According to HSE06 on r²SCAN geometries, a Zn atom (bonded to 4 O; 3.58 Å from the defect) at an O vacancy holding one H (charge +1; as H on metal; the missing O was bonded to 1 Ga and 2 Zn; nearest metals Ga at 1.9 Å, Zn at 2.1 Å, Zn at 2.2 Å, Zn at 3.0 Å and Ga at 3.0 Å) in low-density non-crystalline InGaZnO4 (mass density 5.24 g/cm³) (remark: such values missed their lab check; a learned potential made the glass; includes a lasting rearrangement of the glass) has a ⁶⁷Zn NMR quadrupolar coupling parameter C_Q of -15.5 MHz.
According to transition-state theory on ωB97M-V//r²SCAN+rVV10, the reaction OH* + PhCOOH → C7H5O2* + H2O (PhCOOH = benzoic acid) on amorphous SiO2 with 4.1 OH per nm² (1.45 nm² cell, gas at 10 Pa) (remark: r2SCAN+rVV10 missed its lab check on sticking probabilities; an unconfirmed saddle; one patch of a glass that a learned potential made; the slab has a lower form; with estimated vibrations) has an activation energy for reaction out of the adsorbed state from the Arrhenius equation at 250 °C of 1.23 eV, a decadic logarithm of the rate coefficient in s⁻¹ for reaction out of the adsorbed state at 250 °C of 2.6, a log10 of the reverse rate constant in s⁻¹ at 250 °C of 5.9 and a log10 of the reaction probability per impingement at T = 250 °C of -3.8.